HSE06 on r2SCAN geometries gives the recoil ejection of F from the surface of fluorinated α-Al2O3(0001), with 15.3 bridging F per nm² (kick 25° from the outward normal at a random open azimuth to the F atom, which has 2 F-Al bonds to the surface and is outermost, 1.37 nm² cell at 0 K) (remark: not checked against measurements) an energy cost of removing a neutral fluorine atom with all atomic positions fixed of 7.55 eV.
r2SCAN+rVV10 on r2SCAN geometries predicts that the recoil ejection of ZnCl from the surface of reconstructed amorphous InGaZnO4 with OH, then OH replaced by Cl at 6.9 per nm² (kick along the outward normal to the group ZnCl as a whole with ligands that it shared with its neighbours, which has 3 Zn-O, 1 Zn-Cl and 2 Cl-Zn bonds to the surface and whose Zn lies 1.70 Å below the highest atom, 1.16 nm² cell at 0 K) (remark: not checked against measurements; a learned potential made the glass) has an energy to remove a neutral ZnCl fragment to infinity without any relaxation of 9.11 eV.
HSE06 on r2SCAN geometries predicts that the recoil ejection of HfF5 from the surface of initially clean amorphous HfO2 in which O is replaced by 2 F, 7.5 per square nanometre (kick along the outward normal to the group HfF5 as a whole with ligands that it shared with its neighbours, which has 2 Hf-F and 4 F-Hf bonds to the surface and whose Hf lies 1.82 Å below the highest atom, 1.19 nm² cell at 0 K) (remark: not checked against measurements; a learned potential made the glass) has an energy to remove a neutral HfF5 fragment to infinity without any relaxation of 14.47 eV.
PBEsol on r2SCAN geometries gives the recoil ejection of SiCl from the surface of Si0.5Ge0.5(100)-(2×1), with one H on each dimer atom, then modified (H replaced by Cl: 3.3 per nm²) (kick along the outward normal to the group SiCl as a whole, which has 2 Si-Si and 1 Si-Ge bonds to the surface and whose Si lies 2.00 Å below the highest atom, 1.22 nm² cell at 0 K) (remark: not checked against measurements) an energy to remove a neutral SiCl fragment to infinity without any relaxation of 6.23 eV.
RPBE on r2SCAN geometries predicts that the recoil ejection of F from the surface of F/Al(100) at a coverage of 0.8 atoms/nm² (kick along the outward normal to the F atom, which has 2 F-Al bonds to the surface and is outermost, 1.27 nm² cell at 0 K) (remark: the same calculation in r2SCAN missed its lab check on differences between elements' cohesive energies) has an energy cost of removing a neutral fluorine atom with all atomic positions fixed of 4.84 eV.
PBEsol on r2SCAN geometries predicts that the recoil ejection of Si from the surface of bare Si(111), with adatoms and rest atoms (2×2) (kick along the outward normal to the Si atom, which has 4 Si-Si bonds to the surface and is outermost, 1.54 nm² cell at 0 K) (remark: the same calculation in r2SCAN missed its lab check on differences between elements' cohesive energies) has an energy cost of removing a neutral silicon atom with all atomic positions fixed of 6.43 eV.